CaYAgS₃ (P2₁/m)
functional: HSEsol
calculated minimum direct band gap: 1.960 eV

VCr₃Ru₄ (Im3̄m)
functional: RPA@PBEsol
remark: doubtful: it includes the strain energy of another functional's geometry
energy relative to the composition-weighted average of VRu and CrRu in their Pm3̄m forms: -28.47 meV per atom

ordered In₀.₇₅Ga₀.₂₅Se₀.₇₅S₀.₂₅, neutral V_Se center (site 3 of 3) in a sheet, simulation box of 32 atoms
functional: PBEsol
calculated max. energy gap near EF: 1.270 eV
calculated energy gap between occupied and unoccupied states: 1.270 eV

ordered Sb₂Se₁.₅Te₁.₅, neutral V_Te center (site 1 of 3) in a sheet, simulation box of 20 atoms
functional: r2SCAN
remark: doubtful
ionization potential: 5.1 eV